DFT results

PBE predicts that EuGa2S2Se2 in Pm (+1.5% biaxial strain parallel to (001)) has a distance from selenium to the furthest atom in its first coordination sphere of 2.484 Å and a strain along the (001) plane normal of -0.721 %.

PBE gives mercury zinc selenide (Hg3Zn5Se8) in Pm (+1% biaxial strain parallel to (001)) a distance from selenium to the furthest atom in its first coordination sphere of 2.698 Å and a strain along the (001) plane normal of -0.694 %.

r²SCAN+D3(BJ) predicts that Sb4Se3Te3 in P-1 (-1% biaxial strain in the (001) plane) has a distance from selenium to the furthest atom in its first coordination sphere of 3.130 Å and a strain along the (001) plane normal of 1.012 %.

rev-vdW-DF2 gives SnGeSe2 in Pmn21 (+1.2% biaxial strain in the (010) plane) a distance from selenium to the furthest atom in its first coordination sphere of 2.812 Å and a strain along the (010) plane normal of -0.611 %.

PBE+D3(BJ) predicts that ZrMoSe2Te2 in Cm (uniaxial strain ∥ [001]: +1%) has a distance from selenium to the furthest atom in its first coordination sphere of 2.639 Å and an average Poisson strain of -0.268 %.

PBEsol predicts that Pb5Se3Te2 in C2/m (+0.5% biaxial strain parallel to (001)) has a distance from selenium to the furthest atom in its first coordination sphere of 3.105 Å and a strain along the (001) plane normal of -0.382 %.

PBE+D3(BJ) gives zirconium platinum selenide (ZrPtSe4) in P2/m (pressurized to 1.5 GPa) a distance from selenium to the furthest atom in its first coordination sphere of 2.678 Å and a relative volume change of -3.405 %.

r2SCAN gives In2SeS in Pmn2_1 (+0.8% biaxial strain parallel to (001)) a distance from selenium to the furthest atom in its first coordination sphere of 2.673 Å and a strain along the (001) plane normal of -0.248 %.